Calculated properties

formula, symmetry, theory, remark, mixing enthalpy with respect to R3m Cd4HgSeTe4 and R3m Zn4HgSeTe4 [meV/atom]
Zn3CdHgSeTe4, Pm, r²SCAN0, doubtful: it includes the strain energy of another functional's geometry, 13.40